Calculated properties

rev-vdW-DF2 predicts that RhF6 adsorbed on Rh(111) precovered with 9.9 F per nm² (1.01 nm² cell) has a d_min(F–Rh), adsorbate F to surface Rh of 2.05 Å and a length of the longest Rh-F bond within the adsorbed species of 2.00 Å.